Computed values

1. aqueous [ReO2F3(HF)], distorted octahedral, singlet: ωB97M-V/SMD//B3LYP-D4 with no outer waters smallest Wiberg bond order among the Re–F bonds 0.55, highest rhenium–fluorine Wiberg bond order 0.64, Wiberg bond order from Re to HF 0.09, lowest rhenium–oxido Wiberg bond order 1.75, largest Wiberg index of the Re–oxido bonds 1.82